{"compound": "NiCu4", "space_group": "I4/mmm, no. 139", "system": "neutral Va_Ni, 25-atom host supercell", "method": "DFT-r2SCAN", "remark": "doubtful: the cells may be in different spin or electronic states, so their differences needn't come from the stated change", "net spin magnetization integrated over the cell [μ_B]": 1.006}
{"compound": "CaCoGa4", "space_group": "P2_1/m, no. 11", "system": "neutral Ca_i, supercell size: 24 atoms, reference: pure elements", "method": "DFT-PBEsol", "defect formation energy [eV]": 1.6}
{"compound": "Zr3Hf3Ge2P", "space_group": "P-62m, no. 189", "method": "DFT-HSE06", "computed E_gap [eV]": 0.0}
{"compound": "Hf3Zr2Se10", "system": "vanadium substituting for Zr in a sheet, sublattice concentration 1/4", "method": "DFT-PBEsol", "remark": "doubtful: the moment doesn't fit the electron count, so bands are partly filled on this k-mesh", "net spin magnetization integrated over the cell [μ_B]": 1.669, "largest atomic spin magnetic moment [μ_B]": 1.400}